Simulation summary

## titanium molybdenum germanide (Ti3Mo3Ge5) (Cm, No. 8)
PET-OMAD-S (machine-learned potential) results
lowest q = 0 optical phonon frequency ν_opt (minus sign if imaginary): 21.21 1/cm

## Hf-Au compound HfAu2 (I4/mmm, No. 139)
PET-OMat-S (machine-learned potential) results
average volume per atom: 18.7 A^3/atom

## Br2 Li4 Se2 Sr1 (P4/mmm, No. 123)
PBE results
Hill shear modulus: 10.70 GPa
E_Hill: 27.99 GPa
elastic constant C11: 45.32 GPa
elastic constant C12: 14.41 GPa
elastic constant C13: 14.82 GPa

## NiAs-type chromium(II) telluride (P63/mmc, No. 194), FM state
PBEsol results
a-axis lattice constant: 4.057 Å
unit-cell edge length c: 6.040 Å
density: 6.929 g/cm3
average distance from each atom to its closest neighbor: 2.787 Å
lab value: CrTe (NiAs type, P63/mmc): a = 3.989, c = 6.223 Å